DFT results

rev-vdW-DF2 gives SnCaCl<sub>4</sub> in P4/nmm (at 3 GPa) a hole mass (harmonic mean over directions) of 1.293 m_e. DFT-PBE predicts that ZnCaO<sub>2</sub> in P-4m2 has a hole mass (harmonic mean over directions) of 2.289 m_e, a shear modulus (Hill average) of 26.32 GPa, a Young's modulus (Hill average) of 72.31 GPa, an elastic constant C11 of 166.5 GPa and an elastic constant C12 of 67.39 GPa. PBE+D3(BJ) gives ScB<sub>5</sub>N<sub>6</sub> in R32 (remark: doubtful) a hole mass (harmonic mean over directions) of 2.703 m_e. DFT-PBEsol gives KCu2VSe4 in Ama2 (remark: doubtful) a hole mass (harmonic mean over directions) of 0.895 m_e. DFT-PBE gives Al<sub>2</sub>ScInO<sub>6</sub> in I-42m a hole mass (harmonic mean over directions) of 0.985 m_e. PBE+D3 gives BiCs<sub>2</sub>SbO<sub>4</sub> in C2 (C2 order with 33% unlike pairs) (remark: doubtful) a hole mass (harmonic mean over directions) of 2.792 m_e. DFT-PBEsol gives Zr<sub>2</sub>PbBaS<sub>6</sub> in P4/mmm (remark: doubtful) a hole mass (harmonic mean over directions) of 0.648 m_e. revPBE predicts that Pb2TiSnO6 in Amm2 (remark: doubtful) has a hole mass (harmonic mean over directions) of 0.652 m_e. DFT (LDA) gives 4H-SiC (+2% biaxial strain in the (11-20) plane) a hole mass (harmonic mean over directions) of 0.671 m_e, an energy relative to the unstrained cell of 13.85 meV/atom and a mean in-plane stress, positive in tension of 10.52 GPa. Experiment gives unstrained SiC (4H, P63mc) a hole mass of 1 m_e (300 K). DFT-PBEsol gives TaScBa<sub>2</sub>O<sub>6</sub> in Pmm2 (remark: doubtful) a hole mass (harmonic mean over directions) of 1.672 m_e. PBE+D3(BJ) predicts that GaScCl6 in R3 has a hole mass (harmonic mean over directions) of 2.411 m_e. DFT-PBEsol gives ZnCaAsI in Pmm2 (remark: doubtful) a hole mass (harmonic mean over directions) of 1.677 m_e. SCAN gives YAlO3 in R32 (-3% uniaxial strain along [0001], other dimensions held) (remark: doubtful) a hole mass (harmonic mean over directions) of 1.711 m_e. DFT-PBE gives Al<sub>2</sub>Ga<sub>4</sub>P<sub>3</sub>As<sub>3</sub> in Pm a hole mass (harmonic mean over directions) of 0.183 m_e. DFT-PBE gives TaBiO<sub>4</sub> in I4<sub>1</sub>/a a hole mass (harmonic mean over directions) of 1.425 m_e. DFT-PBEsol gives NbBiCa<sub>2</sub>O<sub>6</sub> in Amm2 (remark: doubtful) a hole mass (harmonic mean over directions) of 1.668 m_e. DFT-PBE gives TiSi<sub>2</sub>O<sub>6</sub> in C2 (-3.6% uniaxial strain along [010], other dimensions held) a hole mass (harmonic mean over directions) of 2.671 m_e, an energy relative to the unstrained cell of 3.954 meV/atom and a uniaxial stress, positive in tension of -1.966 GPa. DFT-PBE gives Na<sub>2</sub>CO<sub>3</sub> in C2/m (remark: doubtful) a hole mass (harmonic mean over directions) of 3.131 m_e. mBJ predicts that GeSi<sub>2</sub> in Cm (at 2 GPa) has a hole mass (harmonic mean over directions) of 0.244 m_e. GLLB-SC gives Zr2Br5Cl3 in P1 (+2.4% biaxial strain in the (010) plane) (remark: doubtful) a hole mass (harmonic mean over directions) of 1.985 m_e. PBE+D3(BJ) gives ReMnS<sub>4</sub> in P-1 (-2.25% uniaxial strain along [001]) (remark: doubtful) a hole mass (harmonic mean over directions) of 1.435 m_e. DFT-PBE predicts that ordered Ba<sub>0.5</sub>Sr<sub>0.5</sub>Zr<sub>0.5</sub>Ti<sub>0.5</sub>O<sub>3</sub> in Pmm2 (+0.75% uniaxial strain along [001]) (remark: doubtful) has a hole mass (harmonic mean over directions) of 1.332 m_e. r²SCAN+rVV10 gives Ca2BiTaO6 in Pmm2 (remark: doubtful) a hole mass (harmonic mean over directions) of 1.206 m_e. DFT-PBEsol predicts that ScGa<sub>4</sub>InN<sub>6</sub> in Cm (on the lattice of InGa4AlN6) (remark: doubtful) has a hole mass (harmonic mean over directions) of 0.550 m_e.